DFT results

Q: What does PBE give for the Ga5P3As2(100) surface (I-4m2, no. 119) (film 5.9 angstroms in thickness)?
A: The surface energy is 0.71 J/m2.

Q: What does PBEsol give for the (11-20) surface of Ga2In3As5 (R3m) (8.4 Å film)?
A: The surface energy is 0.53 J/m2.

Q: What does PET-MAD-S 1.6 (machine-learned potential) give for CuPt-ordered Ga2AsSb?
A: The volume is 25.8 Å³/atom.

Task: estimate the PET-OMat-S+D3(BJ) (machine-learned potential) result for a neutral P interstitial in InAl3P4 (P3m1) (32-atom cell, from the pure elements).
Answer: formation energy 2.83 eV

Task: estimate the r²SCAN+D4 result for InGaAl2O6 (R3, no. 146).
Answer: calculated band gap 4.05 eV

Q: What does GLLB-SC give for HfSn2Se6 (C2/m, no. 12)?
A: The hole mass (harmonic mean over directions) is 0.309 m_e.

Task: estimate the PBE result for NaLiV2O6 (C2/c, no. 15).
Answer: calculated band gap 3.03 eV

Q: What does r2SCAN give for Sb substituting for P (site 2 of 3) in TaNbMo4P6 (Cm) (1 in 12)?
A: The lattice constant a is 11.43 Å, the lattice constant b is 6.509 Å, the lattice constant c is 5.715 Å, the mean distance from the doped site to its 6 nearest neighbours is 2.656 Å and the change in volume per atom is 2.958 %.